formula & system & method & remark & core-level Ir 4f7/2 binding energy (from the Fermi level, calibrated to one measured line) [eV] & core-level Ir 4f7/2 binding-energy shift (relative to the substrate's own line) [eV] & initial-state part of the Ir 4f7/2 shift (relative to the substrate's own line) [eV] & final-state (screening) part of the Ir 4f7/2 shift (relative to the substrate's own line) [eV] \\
\hline
Ir(111)-(2×2) with 0.25 ML of O in fcc sites & surface Ir atom (bonded to 9 Ir, and to Cl of the adsorbate; 1.2 Å below the adsorbate-free surface's top heavy atom; one of 2 alike) beside reacted GaCl3 (split into Cl2Ga (on Ir) and Cl (on Ir)), coverage 0.98 × 10¹⁴ cm⁻² & r2SCAN ΔSCF on r2SCAN+rVV10 geometries & its lab check passed, but had no case like this; other products may be lower & 60.44 & -0.37 & -0.43 & 0.06 \\